{"compound": "cyclo[C(CH2CH3)CH2CH2CH2CH] adsorbed on Rh(111)", "method": "detailed balance with unit sticking on optB88-vdW//rev-vdW-DF2", "remark": "the same calculation in rev-vdW-DF2 missed its lab check on binding energies", "log10 of the desorption rate constant in s⁻¹ (200 °C)": 2.6, "log10 of the desorption rate constant in s⁻¹ (300 °C)": 5.3, "log10 of the desorption rate constant in s⁻¹ (400 °C)": 7.1}